Calculated properties

a photodiode's simulation (drift-diffusion, with HSE06's gap and AMSET on r²SCAN's bands) gives YInO3 (Ibca) (wavelength: 193, thickness: 2000, diameter: 50, bias: 3, gap: HSE06, bands: semilocal) a quantum efficiency at 193 nm of 100 %.